a-SiO$_2$ terminated by OH at an areal density of 4.1 nm⁻², band of the rock of CH2 bonded to C and N (mixed with the rock of CH2 bonded to two C; bend of OH bonded to Si; the higher in wavenumber of 2 such; one mode per cell) at the reacting site after the step O-H* + SiMe3(NC4H8) → O-SiMe2(NC4H8)* + CH4, simulation cell of 1.5 nm²
functional: rev-vdW-DF2
remark: not checked against measurements; one small patch, and a learned potential made the glass; the product may have lower forms
per-cell infrared absorption intensity for light polarized normal to the surface: 11 km/mol